DFT results

Calculations on the first-formed intermediate in the aqueous reaction of HF with the GaAs model cluster Ga(OH)2(H2O)-AsH2 that cleaves the gallium–arsenic bond (no further explicit waters, etchant at 1 mol/L, a path on which the metal first binds the new group; at this point: with the bond whole and a new group other than water on the metal) with B3LYP-D4/C-PCM yield a Ga(central)–As(leaving) bond length of 2.419 Å, a length of the new Ga-F bond of 1.842 Å and an angle subtended at the central atom by the added group and the leaving group of 117 °.